{"formula": "Cl1 I2 Lu1", "sg": "No. 11", "xc": "r2SCAN+D3(BJ)", "remark": "doubtful", "hole effective mass m_h* harmonically averaged over directions [m0]": 2.089}
{"formula": "Ga6 S1 Se5", "sg": "No. 156", "xc": "MGGAC", "hole effective mass m_h* harmonically averaged over directions [m0]": 0.449}
{"formula": "Hf1 Pt1 S1 Se5 Sn1", "sg": "No. 1", "xc": "BEEF-vdW", "remark": "doubtful", "hole effective mass m_h* harmonically averaged over directions [m0]": 0.494}
{"formula": "CaInP", "sg": "P3m1", "xc": "r²SCAN", "hole effective mass m_h* harmonically averaged over directions [m0]": 0.284}
{"formula": "Al1 Ca2 O6 Ta1", "sg": "No. 225", "xc": "r2SCAN+D3(BJ)", "hole effective mass m_h* harmonically averaged over directions [m0]": 1.137}
{"formula": "FrBiBr6", "sg": "R-3", "xc": "r2SCAN+SOC", "remark": "doubtful", "hole effective mass m_h* harmonically averaged over directions [m0]": 0.930}
{"formula": "Ag2 Ba1 S2 Se1 Si1 Te1", "sg": "No. 8", "xc": "BLYP", "remark": "doubtful: this method may have relaxed the cell to another structure than the given one", "hole effective mass m_h* harmonically averaged over directions [m0]": 0.949}
{"formula": "Mg2Cd2Se3S", "sg": "Imm2", "xc": "r²SCAN", "hole effective mass m_h* harmonically averaged over directions [m0]": 0.442, "maximum phonon frequency at Γ (simulation cell) [cm⁻¹]": 241.5, "ΔH_mix relative to MgCdS2 (I41/amd) and MgCdSe2 (I41/amd) [meV per atom]": 8.918}
{"formula": "lanthanum fluoride selenide", "sg": "No. 186", "xc": "SCAN", "hole effective mass m_h* harmonically averaged over directions [m0]": 2.024}
{"formula": "Cd1 Cu2 Se1 Si1 Te3", "sg": "No. 8", "xc": "PBEsol", "remark": "doubtful: the gap is so narrow that the bands may be inverted", "hole effective mass m_h* harmonically averaged over directions [m0]": 0.129}
{"formula": "Au2Cu2TiS4", "sg": "I-42m", "xc": "v2-sregTM", "hole effective mass m_h* harmonically averaged over directions [m0]": 1.013}
{"formula": "Al2 Au2 S1 Se3", "sg": "No. 6", "xc": "rVV10", "hole effective mass m_h* harmonically averaged over directions [m0]": 0.340, "G_Hill [GPa]": 14.26, "Young's modulus (Voigt–Reuss–Hill average) [GPa]": 36.13, "maximum phonon frequency at Γ (simulation cell) [cm⁻¹]": 438.2, "ΔH_mix relative to AuAlS2 (Pccm) and AuAlSe2 (Pccm) [meV per atom]": 1.133, "ν (Hill average)": 0.267}
{"formula": "Ba2SrCaTa2O9", "sg": "P-3m1", "xc": "OFR2", "hole effective mass m_h* harmonically averaged over directions [m0]": 1.423}
{"formula": "H4 K1 N2 Na1", "sg": "No. 6", "xc": "PBEsol+D3(BJ)", "remark": "doubtful", "hole effective mass m_h* harmonically averaged over directions [m0]": 2.462}
{"formula": "Au1 P1 S2", "sg": "No. 6", "xc": "r2SCAN+D3(BJ)", "remark": "doubtful", "hole effective mass m_h* harmonically averaged over directions [m0]": 0.818}
{"formula": "Li4TiSnN4", "sg": "C2/m", "xc": "PBEsol+U", "hole effective mass m_h* harmonically averaged over directions [m0]": 0.607, "G_Hill [GPa]": 102.8, "Young's modulus (Voigt–Reuss–Hill average) [GPa]": 242.7, "maximum phonon frequency at Γ (simulation cell) [cm⁻¹]": 632.0, "ν (Hill average)": 0.180, "longitudinal sound speed in the polycrystalline material [km/s]": 7.724}